Computed values

trigonal RuZr$_{2}$N$_{3}$ (P$\bar{3}$m1) by SevenNet-l3i5 (machine-learned potential) → E$_{f}$ -0.92 eV per atom
HfNb5N6 (P-6m2) by PBE → E$_{f}$ -1.41 eV per atom
rhombohedral Ti$_{2}$VTa$_{2}$C$_{5}$ (R$\bar{3}$m) by SCAN (remark: doubtful: it includes the strain energy of another functional's geometry) → E$_{f}$ -0.79 eV per atom
tetragonal HfNi$_{2}$Si$_{2}$ (I4/mmm) by SevenNet-0 (machine-learned potential) → E$_{f}$ -0.78 eV per atom